Calculated properties

Calculations on the band of the O-H stretch of hydrogen-bonded OH bonded to Si (the higher in wavenumber of 2 such; one mode per cell) at the reacting site before the step O-H* + O-SiH3* → (O)2SiH2* + H2 (earlier: SiH3(NiPr2) binds at O-H and loses NiPr2 as HNiPr2) on amorphous SiO$_2$ with 4.1 OH/nm² (in-plane cell area of 1.5 nm²) with rev-vdW-DF2 (remark: one small patch, and a learned potential made the glass) yield an average length of the stretching bonds of 0.981 Å.